Task: estimate the r2SCAN+rVV10 result for B1-phase AlN with Be occupying 8.33% and Zr occupying 8.33% of cation sites (stress-free, one quasi-random Al40Be4Zr4N48 cell).
Answer: mean Al charge state from Bader partitioning, positive for electron loss 2.54 e, mean Zr charge state from Bader partitioning, positive for electron loss 2.37 e, mean Be charge state from Bader partitioning, positive for electron loss 1.74 e and mean N charge state from Bader partitioning, positive for electron loss -2.46 e

Task: estimate the RPBE//rev-vdW-DF2 result for the reaction Mo(PF3)6* → Mo(PF3)5* + PF3* on Mo(110) precovered with 3.4 I per nm² (1.75 nm² cell) (remark: a ligand is bound by another atom than usual; the barrier may be too high, as the path starts above the reactants' lowest state; only an estimate, as no saddle converged; the reactant is unbound in this method, so this means little).
Answer: activation energy (E$_a$) relative to the adsorbed reactant state 1.33 eV

Task: estimate the harmonic transition-state theory on optB88-vdW//rev-vdW-DF2 result for the reaction (CH3)3CNH2* → CH3C(CH2)(CH3)NH2* + H* on Ir(111) precovered with 1.9 (EtCp) per nm² (1.61 nm² cell) (remark: the same calculation in rev-vdW-DF2 missed its lab check on clean surfaces' barriers; any barrier to entering the layer is left out; may be too fast, as any rise to the separated fragments isn't counted).
Answer: log10(s$_r$) at 300 °C, with s$_r$ the reactive sticking coefficient without blocking by the layer -1.3

Task: estimate the LAK on r2SCAN geometries result for an O atom (bonded to 1 In, 1 Ga and 1 Zn; 2.46 Å from the defect) at interstitial H (charge +1; as a hydroxyl; nearest metals Zn at 2.4 Å, In at 2.7 Å, In at 2.7 Å, In at 2.8 Å and Zn at 2.9 Å) in amorphous 2:1:2 indium-gallium-zinc oxide (remark: such values missed their lab check; a learned potential made the glass).
Answer: ¹⁷O quadrupolar coupling constant C_Q 4.15 MHz

Task: estimate the DD-RSH-CAM result for B$_{\mathrm{Al}}$ in Al$_3$GaP$_4$ [P$\bar{4}$3m] (an ordered alloy).
Answer: nearest-neighbour B–P distance, charge state 0 2.06 angstrom and boron displacement from the lattice site in the 0 charge state 0.01 angstrom

Task: estimate the PBEsol ΔSCF on r2SCAN+rVV10 geometries result for a surface Co atom (bonded to 9 Co, and to O and C of the adsorbate; 0.1 Å above the adsorbate-free surface's top heavy atom) beside the adsorbed product of the step W(CO)5* → W(CO)4* + CO* (earlier: W(CO)6 dissociates at its bond to CO) on clean Co(0001) surface (coverage 1.19 per nm²) (remark: its lab check passed, but had no case like this; its calibration, in a metal, may not carry over; the product may have lower forms; about the mean of a spin-split line).
Answer: E$_B$(Co 2p3/2) (E$_F$ = 0, calibrated to one experimental line) 778.18 eV

Q: What does binary-encounter-Bethe (BEB) theory on G0W0 levels//ωB97X-D3(BJ) give for gaseous GaHMeCl (name: chlorohydrido(methyl)gallium) (remark: this method missed its lab check)?
A: The σ$_{max}$ (total electron-impact ionization) is 10.0 Å².

Q: What does harmonic transition-state theory on RPBE//rev-vdW-DF2 give for the reaction Co(tmeda)Cl2* → CoCl2* + tmeda* on Si-terminated CoSi2(111) precovered with 6.1 I per nm² (1.49 nm² cell, tmeda: tetramethylethylenediamine) (remark: the layer rearranges into a higher form than its reference, and a lower one may exist; the search may have missed a lower arrangement of the layer; getting through the layer probably has a higher barrier; may be too fast, as any rise to the separated fragments isn't counted)?
A: The log10(s$_r$) at 300 °C, with s$_r$ the reactive sticking coefficient without blocking by the layer is -28.5.

Q: What does PBE0-D3(BJ)//ωB97X-D3(BJ) give for the gas-phase protolysis MoHCp(CO)3 + CH3OH → MoH(CH3O)(CO)3 + CpH (remark: the same calculation in ωB97M-V missed its lab check on transition metals' reaction enthalpies)?
A: The reaction enthalpy ΔH$_r$ (298 K) is 161.3 kJ/mol.

Task: estimate the rev-vdW-DF2 result for the reaction ScI3* + Al* → ScI2* + AlI* on Al/Sc-terminated Al3Sc(111) precovered with 16.4 Al per nm² (1.16 nm² cell) (remark: the surface itself rearranges).
Answer: scandium-iodine distance in the activated complex (bond being broken) 4.45 angstrom, length of the forming I-Al bond in the transition state 3.22 angstrom, magnitude of the TS imaginary frequency with the slab atoms held fixed 36 cm⁻¹, total net Bader charge of the adsorbed species in the TS geometry -0.42 e and E$_{ZPE}$(TS) − E$_{ZPE}$(IS) 0.00 eV

Q: What does rev-vdW-DF2 give for 5L MoS$_2$ (AbA/BcB/CaC/AcA/CaC) (sites lettered from the bottom, anions in capitals) (remark: not checked against measurements; this method probably binds layers somewhat too strongly)?
A: The per-interface interlayer cohesive energy is 22.72 meV Å⁻².

Q: What does r2SCAN+rVV10 on rescaled rev-vdW-DF2 geometries give for substitutional Pd on one Si site 1.9 Å below the Si-terminated NbSi$_2$(10$\bar{1}$2) surface (remark: the same calculation in rev-vdW-DF2 missed its lab check on pure metals)?
A: The substitution energy E$_{sub}$ (Pd on the Si site, elemental solid reference states) is 1.29 eV and the E$_{seg}$ (vs. equivalent site 4.1 Å deep, negative when this site is preferred) is -0.27 eV.

Q: What does DFT-HSE06 give for an O dangling bond (backed by one Si) with added F near the interface of SiO2 on Si0.75Ge0.25(001) strained to Si (5.4 Å into the amorphous SiO2 from interface 1) (remark: one site in one model; the passivant doesn't stay bonded at the defect; the defect moves or rebonds away from this site)?
A: The integrated spin density in charge state -2 is 0.00 Bohr magnetons, the shortest bond distance from the F atom, to a neighbouring Si, charge state -2 is 1.691 angstrom and the IAO-based partial atomic charge on F at total charge -2 is -0.62 e.

Q: What does HSE06-D3(BJ)//r2SCAN+rVV10 give for the etch step (*Si)(*SiH)SiI2 + HI(g) → (*Si)SiI3 + *SiH2 (HI breaking the Si-Si chain bond; once the site has reacted with 1 HI) on H-terminated Si(110) (one H per surface Si atom) (1.25 nm² cell) (remark: not checked against measurements; other bonds change too)?
A: The E$_{rxn}$ (product minus isolated reactants) is -1.52 eV.

Task: estimate the DFT-HSE06 result for Ga,Sc-codoped m-Hf$_{0.5}$Zr$_{0.5}$O$_2$ (P21/c), 3.12% Ga and 3.12% Sc per cation site, compensating V_O on 1.56% of O sites (stress-free, one quasi-random Hf15Zr15GaScO63 cell) (remark: not checked against measurements).
Answer: shortest pseudocubic lattice parameter 5.140 angstrom, intermediate pseudocubic lattice parameter 5.175 angstrom and longest pseudocubic lattice constant 5.297 angstrom

Task: estimate the HSE06 (relaxed in HSE06) + transition-state theory with r2SCAN prefactors result for interstitial H in amorphous Ga-Zn oxide (Ga:Zn = 1:5) (150-atom sample no. 5) (remark: a learned potential made the glass; the activation energy is too high, to judge by measurements).
Answer: common logarithm of the pre-exponential diffusion constant D₀ in cm² s⁻¹, charge state +1, 100 to 400 °C -0.2